Computed values

compound; symmetry; case; functional; net spin on the atom (in its Voronoi cell) [electrons]
monoclinic hafnium oxide; P21/c, #14; Ta_{Hf}–Y_{Hf} pair, charge +1, spin 1/2, about C1 symmetry, nucleus: Ta with 7 O at 1.90 to 2.20 Å, part of the defect, 3.71 Å from the atom with the most spin; DD-PBE0 on HSE06 geometries; -0.001